Computed values

formula	space group	measured	method	hole eff. mass (directional harmonic avg.) [m_0]
LaLuS8Ta2	Cm, no. 8	-	PBE	2.168
gamma-CuI	-	hole mass 1.4 m_e (γ)	PBE	0.427